First-principles data

Sc5Pb3 (No. 193) by vdW-DF3-opt2 -> magnetic moment 0.0 Bohr magnetons per atom